DFT results

Q: What does PBEsol+SOC give for rhombohedral VZr₂S₃Se₃ (No. 146)?
A: The magnetization M is 0.12 μ_B/atom.

Q: What does TPSS give for hexagonal SnTe₂ (tin ditelluride) (No. 194) (remark: doubtful: it includes the strain energy of another functional's geometry)?
A: The total energy with respect to the pyrite-type structure is 65.48 meV/atom.

Q: What does PBEsol+DMFT give for monoclinic MnFePd₃Ni₃ (No. 12)?
A: The largest long-lived d-shell local moment in the paramagnetic state is 3.828 μ_B and the highest instantaneous on-site magnetic moment of the d electrons is 3.934 μ_B.

Q: What does optB88-vdW give for tetragonal Pt₁₂Ag₃Sn (No. 123)?
A: The theoretical energy gap is 0.00 eV.

Task: estimate the r2SCAN result for orthorhombic Ta₂Nb₃Hg (No. 65).
Answer: V/N 18.2 Å³/atom

Task: estimate the r2SCAN result for monoclinic Sr₂CaMgCu₄Sb₄ (No. 12) (+0.5% isotropic strain within the (001) plane).
Answer: a 18.32 angstrom, lattice parameter b 4.472 angstrom, lattice parameter c 7.711 angstrom, crystal density 5.682 g/cc, average distance from each atom to its closest neighbor 2.785 angstrom and shortest Mg–X distance (X in the first shell) 3.065 angstrom

Task: estimate the r2SCAN result for hexagonal TiNiGe (No. 189) (-0.8% isotropic strain within the (101̄0) plane).
Answer: V/N 13.6 Å³/atom

Task: estimate the HISS result for SrPbO3 (R-3c) (remark: doubtful).
Answer: hole effective mass (harmonic mean over directions) 0.656 m₀